First-principles data

DFT (r2SCAN) predicts that KCdP3O9 (P-6c2) has a 2p-projected electron count per O site in the occupied bands of 5.1 and an oxygen 2p band centre (filled states only, valence band top at zero) of -2.93 eV.
DFT (r2SCAN) predicts that Ir2PdGa3 (P4/mmm) has a ΔE_f of -0.49 eV per atom.
hybrid DFT (HSE06) gives At2 Li5 N1 (Immm) a calculated electronic band gap of 2.76 eV.
r2SCAN+U gives Co1 Mo1 O6 Sr2 (P2_1/c) a magnetization M of 0.00 μB/atom.
DFT (r2SCAN) predicts that Al8 Cu4 Pr1 (I4/mmm) (remark: metallic, and in good metals electrons carry most of the heat) has an electronic thermal conductivity from the Wiedemann–Franz law at 300 K of 53 W/(m K), a bulk/shear modulus ratio of 1.54, a longitudinal wave velocity of 6.37 km/s, a transverse speed of sound of 3.76 km/s, a v_m of 4.16 km/s, a Debye temperature θ_D of 499 K and a minimal lattice thermal conductivity (k_min) of 1.3 W/(m K).
r2SCAN+rVV10 predicts that Fe2VS3 (P21/m) has a ΔE_f of -0.73 eV per atom.
r2SCAN+rVV10 shifted to the HSE06 gap predicts that ThBrCl3 (Cmcm) has a refractive index along the a axis at 589 nm of 1.82, a refractive index for 589 nm light polarised parallel to the b-axis of 1.99 and a n (E ∥ c, λ = 589 nm) of 1.91.
DFT (r2SCAN) predicts that Ag3 Au2 Ge1 (Imma) has an electric field gradient V_zz at Ge of -9.81 ×10²¹ V/m², a (V_xx − V_yy)/V_zz at the Ge site of 0.51, an absolute value of the nuclear quadrupole coupling constant of germanium of 46.5 MHz and a highest-frequency Ge NQR line of 7.58 MHz.
r2SCAN shifted to the HSE06 gap predicts that Nb2 O11 Sr6 (P1) has an optical absorption edge at 1 μm⁻¹ (direct transitions only) of 5.27 eV, a calculated absorption threshold measured from the band-gap energy of 0.22 eV, an optical absorption edge at 10 μm⁻¹ (direct transitions only) of 5.52 eV, a linear absorption coefficient (direct transitions, 589 nm) of 0.00 per μm and an ideal solar cell efficiency for a 0.5 μm thick absorber with direct absorption only of 0.0 %.
r2SCAN+rVV10 gives C10H10Cl6CoN2 (P-1) an effective mass of electrons of 17.00 m_0.
DFT (r2SCAN) predicts that F6 Ga1 Li1 Pd1 (P-31c) has an average on-site plus induced spin moment μ_s per Pd of 2 μ_B.
DFT (r2SCAN) gives Mg1 Mo1 Ru2 (Fm-3m) a calculated electronic band gap of 0.00 eV.
r2SCAN+rVV10 gives Cl6 In2 Sn1 Zn1 (P1) a ΔE(VB1–VB2) of 0.45 eV.
DFT (r2SCAN) gives SrCaPd5Ge2 (P4/mmm) a ΔE_f of -0.65 eV per atom.
DFT (r2SCAN) gives La2PdPtAl2 (Pmc21) a plasma frequency of 2.36 eV, a √⟨v_F²⟩ of 3.42 ×10⁵ m/s, a ρ_0λ product of 34.2 ×10⁻¹⁶ Ω m², a lowest free-carrier plasma energy of 1.82 eV, a maximum Drude plasma frequency of 2.74 eV and a ρ × λ (best axis) of 29.5 ×10⁻¹⁶ Ω m².
hybrid DFT (HSE06) predicts that Cu1 Mn1 O8 P2 (P2_1/m) has a calculated electronic band gap of 0.51 eV.
DFT (r2SCAN) gives C3 O1 Sc8 (R-3m) an ε″ (interband, 3 eV) of 7.4 and an ε″ (interband, 5 eV) of 7.0.
DFT (r2SCAN) gives K3Sr2BiO6 (C2/m) a volume per atom of 17.3 Å³/atom.
r2SCAN+rVV10 gives S2 Se2 Y3 (C2/m) a reflectivity at 450 nm of 17 %, a reflectivity at 550 nm of 12 %, a reflectivity at 633 nm of 8 % and a reflectivity at 650 nm of 8 %.
DFT (r2SCAN) gives Ge1 Rh1 Zn1 (P4/nmm) an electric field gradient V_zz at Ge of -2.85 ×10²¹ V/m², a (V_xx − V_yy)/V_zz at the Ge site of 0.00, an absolute value of the nuclear quadrupole coupling constant of germanium of 13.5 MHz and a highest-frequency Ge NQR line of 2.25 MHz.
DFT (r2SCAN) gives Ag2 Rh1 Sc3 (Cmmm) a shortest Sc–Rh bond length of 2.78 Å and a shortest Sc–Ag bond length of 2.86 Å.
DFT (r2SCAN) gives Pd2 Rh1 Ru1 (R3m) a mean Ru Bader volume of 13.7 Å³, a mean Rh Bader volume of 14.0 Å³ and a mean Pd Bader volume of 14.7 Å³.
r2SCAN+rVV10 predicts that Te1 Y2 (C2/m) has a Fermi-level density of states g(E_F) in the presence of SOC of 0.63 per eV per atom.
DFT (r2SCAN) predicts that In1 Ni2 Tb2 (Cmmm) has a 5d-projected electron count per Tb site in the occupied bands of 2.2, a Tb 5d-band center vs. E_F (occupied states) of -2.28 eV, a 3d-projected electron count per Ni site in the occupied bands of 8.9, a Ni 3d-band center vs. E_F (occupied states) of -1.91 eV, a 5s-projected electron count per In site in the occupied bands of 1.2 and an In 5s-band center vs. E_F (occupied states) of -5.70 eV.
r2SCAN+rVV10 predicts that TlBiGeS4 (P21/c) has a distance to the convex hull of 0.0 meV/atom, an E_coh per atom of 3.52 eV per atom, a density ρ of 5.72 g cm⁻³ and an E_form (SOC) of -0.409 eV per atom.
r2SCAN+rVV10 gives Ba12GaSi3S20 (Pm) a shear modulus of 23.9 GPa, a Young's modulus of elasticity of 61.2 GPa, a lateral contraction ratio ν of 0.28, a density ρ of 4.18 g cm⁻³, a bulk modulus under hydrostatic loading of 45.2 GPa and a universal anisotropy factor A_U of 0.12.
DFT (r2SCAN) predicts that Bi1 La1 Pd2 Sb1 (P4/nmm) has a volume per atom of 23.9 Å³/atom.
DFT (r2SCAN) predicts that C14 VBe2 (P6_3/mmc) has a maximum sphere-projected spin moment of 0.71 μ_B, an avg. spin splitting (VBM − 1 eV to VBM) of 0.025 eV, an avg. spin splitting (CBM to CBM + 1 eV) of 0.049 eV, a maximum current spin polarization of 0.0 % and a ΔE (lowest non-altermagnetic order minus lowest altermagnetic order) of -5.6 meV per magnetic atom.
DFT (r2SCAN) predicts that BaAu6In4 (P-6) has a ΔE_f of -0.41 eV per atom.
DFT (r2SCAN) predicts that Ti8NiCu3 (P4/mmm) has an electric field gradient V_zz at Ni of -1.47 ×10²¹ V/m², a (V_xx − V_yy)/V_zz at the Ni site of 0.00, an absolute value of the nuclear quadrupole coupling constant of nickel of 5.77 MHz and a highest-frequency Ni NQR line of 2.89 MHz.
DFT (r2SCAN) gives Sc2Sn3Bi (I41/amd) a real part of the dielectric function at 633 nm of -5.8 and an imaginary part of the relative permittivity at 633 nm of 22.
r2SCAN+rVV10 predicts that BaRh2F12 (P-1) has a shortest Rh–F bond length of 1.80 Å and a shortest Ba–F bond length of 2.74 Å.